DFT results

When LaNiAl in Pnma, no. 62 is calculated with DFT (r2SCAN), the aluminum 3p occupation number per atom is 2.1 and the centre of gravity of the occupied Al 3p states with respect to the Fermi energy is -2.49 eV.

When C6H10Cl4N2Pt in P21/c is calculated with r²SCAN+rVV10, the minimum hydrogen–carbon bond distance d_min is 1.09 Å, the minimum nitrogen–carbon bond distance d_min is 1.15 Å, the minimum nitrogen–platinum bond distance d_min is 1.95 Å and the minimum platinum–chlorine bond distance d_min is 2.33 Å.